Formula, Symmetry, Case, Functional, Remark, Isotropic ¹¹B hyperfine coupling a [MHz], Axial ¹¹B hyperfine coupling b (A∥ = a + 2b) [MHz]
BN, F-43m, "B on N's site, charge -1, spin 1/2, about C3v symmetry, nucleus: B with 3 N at 1.57 to 1.59 Å and 1 B at 1.60 Å, 1.6 Å from the atom with the most spin, mean of 3 alike", HSE06, in a test radical the isotropic part was over 25% off the all-electron value, 5.83, 4.04